DFT results

DFT (r2SCAN) run on AlSb (space group F-43m, #216), under [111] uniaxial tensile stress finished: distance between the Al-Sb neighbours that the load stretches most (at 12.5% tensile strain) = 2.935 Å, distance between the Al-Sb neighbours that the load stretches most (at 15% tensile strain) = 3.016 Å, distance between the Al-Sb neighbours that the load stretches most (at 17.5% tensile strain) = 3.112 Å, distance between the Al-Sb neighbours that the load stretches most (at 20% tensile strain) = 3.220 Å